Simulation summary

Ti3HfC3 [Cmcm] was studied in PBEsol, where its theoretical bandgap energy equals 0.00 eV.